Simulation summary

We ran HSE06 on Rb2PtBr4 (space group P4/mmm) and found that its calculated smallest valence-to-conduction band separation at the same k-point is 2.92 eV.
We ran HSE06 on Ca2BeAs2 (space group Ibam) and found that its calculated smallest valence-to-conduction band separation at the same k-point is 1.58 eV.